Simulation summary

| formula | symmetry | method | result |
|---|---|---|---|
| MoMnP | P-62m | DFT-r2SCAN | nearest neighbours (Mn–P) 2.31 Å; nearest neighbours (Mo–P) 2.47 Å |
| C₁₀H₁₀CdCl₄N₂ | C2/c | r2SCAN+rVV10 | electrons per atom (filled shells, N 2p) 3.3; band centre from the valence band top (filled shells, N 2p) -6.98 eV; electrons per atom (filled shells, H 1s) 0.6; band centre from the valence band top (filled shells, H 1s) -6.37 eV; electrons per atom (filled shells, Cd 4d) 10; band centre from the valence band top (filled shells, Cd 4d) -6.15 eV |